According to DFT (r2SCAN), NiPdSi2 in P4/mmm (on the lattice of PdNiGa2) has an in-plane ρ0 × λ (⊥ c) of 9.376 10⁻¹⁶ Ω m² and a ρλ product along [001] of 10.25 10⁻¹⁶ Ω m².
According to rMS-RPBEl, Ca4PbTe5 in I4/mmm (+5.4% shear strain between [100] and [001]) has a calculated band gap Eg of 1.28 eV.
According to DFT (r2SCAN), Ca2HSb in P4/nmm has a conduction-band effective mass of 0.49 mₑ.
At the DFT (r2SCAN) level, BaCaIn2Mg2 in P-3m1 shows an E_form of -0.42 eV per atom.
At the hybrid DFT (HSE06) level, AlGaGe2Ta8 in P422 (-2.4% biaxial strain in the (001) plane) shows an average volume per atom of 16.4 Å³/atom.
At the PET-MAD-S 1.6 (machine-learned potential) level, K2Li2SSe in P4mm shows a lowest zone-center optical phonon frequency (negative if imaginary) of 98.99 cm-1.
According to DFT (r2SCAN), N2W in P-6m2 (+2.4% biaxial strain in the (10-10) plane) has a low-frequency dielectric constant of 14.0.
According to DFT (LDA), CoRuTa in P63/mmc (+1.5% uniaxial strain along [0001]) has a D(E) averaged from about 0.2 eV below to about 0.2 eV above EF of 0.668 states/eV per atom, an elastic strain energy of 3.611 meV per atom and a uniaxial stress (+ tensile, − compressive) of 5.837 GPa.
At the r2SCAN+SOC level, Al2HfPd4Ti in P-6m2 shows an average volume per atom of 16.3 Å³/atom.
At the hybrid DFT (HSE06) level, Al4CO4 in Cmc21 (+1% biaxial strain in the (001) plane, other dimensions held) shows a calculated band gap Eg of 5.13 eV.
At the DFT (r2SCAN) level, wurtzite-kesterite Ag2S4SiZn shows a cell parameter a of 6.427 angstrom, a b-axis lattice constant of 6.553 angstrom, a cell length c of 10.16 angstrom, a ρ of 4.356 g/cm3, an average nearest-neighbor distance of 2.258 angstrom and a cell angle beta (conventional cell) of 128.8 deg. In the lab, Ag2S4SiZn (Pc) shows a density of 4.366 g/cm³ (monoclinic, calculated from X-ray cell).
At the DSH level, Mg2Hg4SeS5 in Cm shows a calculated band gap Eg of 1.84 eV.